1. the aqueous oxidation of the Ge-H bond of Ge(GeH3)2(OH)-H (a cluster model of germanium) by HO2⁻, 3 further explicit waters, etchant at 1 mol/L, an alternative to the lowest path found, multistep oxidation: r2SCAN-D4/SMD//B3LYP-D4 (remark: this method missed its lab check; rough, as a constrained structure stands in for a saddle; ωB97M-V's barriers for Ge and SiGe are far above those from measured etch rates) maximum Gibbs energy rise from the reactants or any minimum to a later transition state at 25 °C 77.0 kJ/mol
2. aqueous cleavage of the Si-N bond of Si(OSiH3)2(NH2)-NHSiH3 (a cluster model of silicon oxynitride) by HO2⁻ (keeping its O-O bond), 3 additional explicit water molecules, 1 M etchant, associative mechanism: ωB97M-V/SMD//B3LYP-D4 (remark: this method missed its lab check; probably overstates the barrier, as another protonated group would leave first; ωB97M-V's Si-N barriers are far below those from measured etch rates) overall free-energy barrier ΔG‡ (25 °C, largest climb from the reactants or any earlier minimum, even an off-pathway one) 39.4 kJ/mol, log₁₀(k$_{TST}$/s⁻¹) per bond (25 °C, [etchant] = 1 M) 5.9, base-10 logarithm of the second-order rate constant per bond in L/(mol·s) from the Eyring equation at 25 °C and infinite dilution 6.2
3. the aqueous cleavage of the Si-F bond of Si(SiH3)3-F (a cluster model of silicon after a halogen's etch) by acid hydrolysis with H3O⁺, 4 further explicit waters, etchant at 1 mol/L, associative path: ωB97M-V/C-PCM//B3LYP-D4 (remark: this method missed its lab check; rough, as its top isn't a saddle; probably too high, as the hydronium must stay beside the bond) maximum Gibbs energy rise from the reactants or any minimum to a later transition state at 25 °C 87.8 kJ/mol, log₁₀(k$_{TST}$/s⁻¹) per bond (25 °C, [etchant] = 1 M) -2.6
4. aqueous-phase rupture of the Hf–N linkage in HfF$_3$-NH$_2$, a molecular model of surface-oxidised hafnium nitride, by H$_2$O$_2$ whose O–O bond stays unbroken, 3 additional explicit waters, etchant concentration 1 mol/L, via initial coordination of the entering group to the metal: PBE0-D3(BJ)/SMD//B3LYP-D4 (remark: this method missed its lab check; the metal has fewer neighbors than in many solids, so may react far more easily than its film; the metal may hold too few waters; ωB97M-V's barriers on metals are below measured ones) maximum Gibbs energy rise from the reactants or any minimum to a later transition state at 25 °C 51.6 kJ/mol, log₁₀(k$_{TST}$/s⁻¹) per bond (25 °C, [etchant] = 1 M) 3.8
5. the aqueous cleavage of the Si-C bond of Si(OH)3-CH3 (a cluster model of a low-k organosilicate) by water, 4 further explicit waters, in pure water, direct path with no adduct: LC-ωPBE-D3(BJ)/SMD//B3LYP-D4 (remark: this method missed its lab check) maximum Gibbs energy rise from the reactants or any minimum to a later transition state at 25 °C 212.0 kJ/mol, base-10 logarithm of the per-bond Eyring rate (s⁻¹) in neat water at 25 °C -24.4
6. Si–Ge bond oxidation in Si(OH)$_3$-Ge(SiH$_3$)$_3$ (SiGe cluster model) by aqueous H$_2$O$_2$, 3 additional explicit water molecules, 1 M etchant, stepwise oxidation: PBE0-D3(BJ)/SMD//B3LYP-D4 (remark: this method missed its lab check; ωB97M-V's barriers for Ge and SiGe are far above those from measured etch rates) maximum Gibbs energy rise from the reactants or any minimum to a later transition state at 25 °C 68.7 kJ/mol, log₁₀(k$_{TST}$/s⁻¹) per bond (25 °C, [etchant] = 1 M) 0.8
7. aqueous-phase rupture of the Si–O linkage in Si(OSiH$_3$)(OH)$_2$-OH, a cluster mimicking SiO$_2$, by HF$_2$⁻ in the presence of NH$_4$⁺, 3 additional explicit water molecules, 1 M preassociated etchant, associative pathway: PBE0-D3(BJ)/SMD//B3LYP-D4 (remark: this method missed its lab check) maximum Gibbs energy rise from the reactants or any minimum to a later transition state at 25 °C 44.1 kJ/mol, lg(k/s⁻¹) per bond from Eyring theory at 25 °C and c(preassociated etchant) = 1 mol/L 5.1
8. hydrolysis of the B-O bond in B(OH)$_2$-OSi(OH)$_3$ (a borosilicate glass cluster model) by water in aqueous solution, extra explicit H2O: 4, medium: pure water, mechanism: associative: PBE0-D3(BJ)/SMD//B3LYP-D4 (remark: this method missed its lab check) maximum Gibbs energy rise from the reactants or any minimum to a later transition state at 25 °C 49.5 kJ/mol, base-10 logarithm of the per-bond Eyring rate (s⁻¹) in neat water at 25 °C 4.1
9. NH$_3$-assisted hydrolysis of the Si–N bond in the silicon nitride cluster model Si(NH$_2$)(OH)$_2$-N(SiH$_3$)$_2$ in aqueous solution, 3 additional explicit water molecules, 1 M etchant, associative mechanism: PBE0-D3(BJ)/SMD//B3LYP-D4 (remark: this method missed its lab check; ωB97M-V's Si-N barriers are far below those from measured etch rates) maximum Gibbs energy rise from the reactants or any minimum to a later transition state at 25 °C 56.4 kJ/mol, log₁₀(k$_{TST}$/s⁻¹) per bond (25 °C, [etchant] = 1 M) 2.9
10. the aqueous cleavage of the Nb-N bond of NbO(OH)2-NHNbO(OH)2 (a cluster model of the oxidised surface of a nitride of Nb) by H2O2 (keeping its O-O bond), 3 further explicit waters, etchant at 1 mol/L, a path on which the metal first binds the new group: r2SCAN-D4/SMD//B3LYP-D4 (remark: this method missed its lab check; the metal has fewer neighbors than in many solids, so may react far more easily than its film; the metal may hold too few waters; ωB97M-V's barriers on metals are below measured ones; forms with a further bridge, which can be much lower, were left out) maximum Gibbs energy rise from the reactants or any minimum to a later transition state at 25 °C 5.9 kJ/mol, log₁₀(k$_{TST}$/s⁻¹) per bond (25 °C, [etchant] = 1 M) 11.8
11. the aqueous cleavage of the Ge-O bond of Ge(OH)3-OH by acid hydrolysis with H3O⁺, 3 further explicit waters, etchant at 1 mol/L, an alternative to the lowest path found, associative path: r2SCAN-D4/SMD//B3LYP-D4 (remark: this method missed its lab check; probably too high, as the hydronium must stay beside the bond) maximum Gibbs energy rise from the reactants or any minimum to a later transition state at 25 °C 42.4 kJ/mol
12. Cd–Te bond oxidation in Cd(OH)(H$_2$O)$_2$-TeH (CdTe cluster model) by aqueous Br$_2$, pathway other than the lowest located, oxidation via two or more elementary steps, 3 additional waters treated explicitly, 1 molar etchant: ωB97M-V/SMD//B3LYP-D4 (remark: this method missed its lab check; rough, as a constrained structure stands in for a saddle; the vibrations don't confirm a saddle; the metal has fewer neighbors than in many solids, so may react far more easily than its film; the metal may hold too few waters; ωB97M-V's barriers on metals are below measured ones) maximum Gibbs energy rise from the reactants or any minimum to a later transition state at 25 °C 13.7 kJ/mol
13. aqueous cleavage of the Si-O bond of Si-OH at a corner of the cage Si4O6, whose other corners bear H (a cluster model of SiO2) by OH⁻, 1 M etchant, 3 more waters treated explicitly, associative channel, distinct from the lowest-lying path found: ωB97M-V/C-PCM//B3LYP-D4 (remark: this method missed its lab check) maximum Gibbs energy rise from the reactants or any minimum to a later transition state at 25 °C 64.1 kJ/mol
14. Si–Si bond scission in Si(OH)$_3$-Si(OH)$_3$ (Si cluster model) by aqueous HF$_2$⁻, 3 additional explicit water molecules, 1 M etchant, associative mechanism: ωB97M-V/SMD//B3LYP-D4 (remark: this method missed its lab check) maximum Gibbs energy rise from the reactants or any minimum to a later transition state at 25 °C 65.9 kJ/mol, log₁₀(k$_{TST}$/s⁻¹) per bond (25 °C, [etchant] = 1 M) 1.3, base-10 logarithm of the second-order rate constant per bond in L/(mol·s) from the Eyring equation at 25 °C and infinite dilution 1.3
15. the aqueous cleavage of the Zr-O bond of Zr(OH)3-OZr(OH)3 (a cluster model of ZrO2) by HF2⁻, 6 further explicit waters, etchant at 1 mol/L, a path on which the metal first binds the new group: ωB97M-V/SMD//B3LYP-D4 (remark: this method missed its lab check; the metal has fewer neighbors than in many solids, so may react far more easily than its film; the metal may hold too few waters; ωB97M-V's barriers on metals are below measured ones; forms with a further bridge, which can be much lower, were left out) maximum Gibbs energy rise from the reactants or any minimum to a later transition state at 25 °C 60.3 kJ/mol, log₁₀(k$_{TST}$/s⁻¹) per bond (25 °C, [etchant] = 1 M) 2.2
16. H$_2$F$_3$⁻-mediated Si–N bond scission in the SiCN model cluster Si(CH$_3$)(NH$_2$)$_2$-NHSiH$_3$ in water, 3 additional explicit water molecules, 1 M etchant, associative mechanism: PBE0-D3(BJ)/SMD//B3LYP-D4 (remark: this method missed its lab check; probably overstates the barrier, as another protonated group would leave first; ωB97M-V's Si-N barriers are far below those from measured etch rates) maximum Gibbs energy rise from the reactants or any minimum to a later transition state at 25 °C 44.8 kJ/mol, log₁₀(k$_{TST}$/s⁻¹) per bond (25 °C, [etchant] = 1 M) 4.9
17. the aqueous cleavage of the Ga-N bond of Ga(OH)F(H2O)-NHGa(OH)2(H2O) (a cluster model of GaN) by OH⁻, 3 further explicit waters, etchant at 1 mol/L, hydrolysis: PBE0-D3(BJ)/SMD//B3LYP-D4 (remark: this method missed its lab check; the metal has fewer neighbors than in many solids, so may react far more easily than its film; the metal may hold too few waters; ωB97M-V's barriers on metals are below measured ones; forms with a further bridge, which can be much lower, were left out) maximum Gibbs energy rise from the reactants or any minimum to a later transition state at 25 °C 56.3 kJ/mol, log₁₀(k$_{TST}$/s⁻¹) per bond (25 °C, [etchant] = 1 M) 2.9
18. neutral Al–N bond hydrolysis in Al(OH)$_2$(H$_2$O)–NH$_2$ (AlN cluster model) in water, pure-water hydrolysis, 3 explicit water molecules added: ωB97M-V/C-PCM//B3LYP-D4 (remark: this method missed its lab check; the metal has fewer neighbors than in many solids, so may react far more easily than its film; the metal may hold too few waters; ωB97M-V's barriers on metals are below measured ones) maximum Gibbs energy rise from the reactants or any minimum to a later transition state at 25 °C 27.2 kJ/mol, base-10 logarithm of the per-bond Eyring rate (s⁻¹) in neat water at 25 °C 8.0
19. HF$_2$⁻ attack on Si(SiH$_3$)$_3$–Cl (molecular model of silicon after a halogen etch) in water with rupture of the Si–Cl bond, no further explicit waters, etchant at 1 mol/L, associative path: ωB97M-V/SMD//B3LYP-D4 (remark: this method missed its lab check; rough, as its top isn't a saddle; with so few waters the barrier may be far off) maximum Gibbs energy rise from the reactants or any minimum to a later transition state at 25 °C 24.2 kJ/mol, log₁₀(k$_{TST}$/s⁻¹) per bond (25 °C, [etchant] = 1 M) 8.6
20. aqueous oxidation of the Ge-Si bond of GeH2-Si on an edge of a ten-atom cage cut from silicon and capped with H, as on a (100) face, with Si elsewhere (a cluster model of SiGe) by peracetic acid, 3 additional explicit water molecules, 1 M etchant, stepwise oxidation: PBE0-D3(BJ)/SMD//B3LYP-D4 (remark: this method missed its lab check; ωB97M-V's barriers for Ge and SiGe are far above those from measured etch rates) maximum Gibbs energy rise from the reactants or any minimum to a later transition state at 25 °C 104.7 kJ/mol, log₁₀(k$_{TST}$/s⁻¹) per bond (25 °C, [etchant] = 1 M) -5.6
21. the aqueous oxidation of the Si-Ge bond of Si(GeH3)3-GeH3 (a cluster model of SiGe) by ClO⁻, 3 further explicit waters, etchant at 1 mol/L, one-step oxidation: PBE0-D3(BJ)/SMD//B3LYP-D4 (remark: this method missed its lab check; only the oxidant's O transfer was searched, and its Cl transfer may be much faster; ωB97M-V's barriers for Ge and SiGe are far above those from measured etch rates) maximum Gibbs energy rise from the reactants or any minimum to a later transition state at 25 °C 68.2 kJ/mol, log₁₀(k$_{TST}$/s⁻¹) per bond (25 °C, [etchant] = 1 M) 0.8
22. breaking of the Si-N bond by OH⁻(aq) in SiN_x modeled as the cluster Si(OH)$_3$-NHSiH$_3$, no further explicit waters, etchant at 1 mol/L, associative path: DLPNO-CCSD(T)/CBS//B3LYP-D4 plus ωB97M-V/SMD solvation (remark: this method missed its lab check; with so few waters the barrier may be far off; ωB97M-V's Si-N barriers are far below those from measured etch rates) maximum Gibbs energy rise from the reactants or any minimum to a later transition state at 25 °C 71.1 kJ/mol, log₁₀(k$_{TST}$/s⁻¹) per bond (25 °C, [etchant] = 1 M) 0.3
23. Si–Si bond cleavage in SiF$_3$-Si(SiH$_3$)$_2$GeH$_3$ (SiGe cluster model) by H2O in aqueous solution, extra explicit H2O: 3, medium: pure water, mechanism: associative: ωB97M-V/SMD//B3LYP-D4 (remark: this method missed its lab check) maximum Gibbs energy rise from the reactants or any minimum to a later transition state at 25 °C 72.4 kJ/mol, base-10 logarithm of the per-bond Eyring rate (s⁻¹) in neat water at 25 °C 0.1
24. the aqueous cleavage of the W-O bond of WO2(OH)-OWO2OH (a cluster model of WO3) by H3PO4, 4 further explicit waters, etchant at 1 mol/L, a path on which the metal first binds the new group: ωB97M-V/SMD//B3LYP-D4 (remark: this method missed its lab check; B3LYP-D4 and ωB97M-V disagree, so the saddle may be misplaced; the metal has fewer neighbors than in many solids, so may react far more easily than its film; the metal may hold too few waters; ωB97M-V's barriers on metals are below measured ones; forms with a further bridge, which can be much lower, were left out) maximum Gibbs energy rise from the reactants or any minimum to a later transition state at 25 °C 51.8 kJ/mol, log₁₀(k$_{TST}$/s⁻¹) per bond (25 °C, [etchant] = 1 M) 3.7